| Compound | Symmetry | Case | Functional | Result |
|---|---|---|---|---|
| RuSeS | P2_13 | (100) face, top layer SeS, then Ru | r²SCAN | outer atoms move out from slab middle (S) -0.08 Å; outer atoms move out from slab middle (Se) 0.01 Å |
| rhombohedral aluminium carbide | R-3m | - | r²SCAN | nearest neighbours (Al–C) 1.91 Å |
| La2ScCrS6 | P21/c | (001) surface, ending in half a plane of La2S2 over 2 S, ScCr, 2 S and La2S2, from the bulk band edges | r²SCAN | ionization potential 5.0 eV |
| VCoP | Pnma | (001) face, top layer V, then P | r²SCAN | tensile surface stress averaged over directions 1.5 N/m |
| EuNi5As3 | Cmcm | (010) surface, ending in 2 Ni over Eu | r²SCAN | surface energy 1.3 J/m2 |
| C24H20N2O10Pb2 | P-1 | - | r2SCAN+rVV10 | volume 10 Å³/atom |
| C7H6AgF3N4O3S | P2_1 | (100) face, top layer CO, then F, from the bulk band edges | HSE | ionization potential 5.8 eV |
| gadolinium aluminate perovskite | Pnma | (001) face, top layer 2 O, then O | r²SCAN | surface energy 1.8 J/m2 |